Computed values

Pt (space group Fm-3m), Ar trapped at a vacancy, Ar next to 12 Pt; r2SCAN (remark: run without spin, though r2SCAN would give the crystal moments); shortest Ar-Pt interatomic distance: 2.85 Å; off-center displacement of Ar from the vacancy at the nearest ideal Pt site: 0.00 Å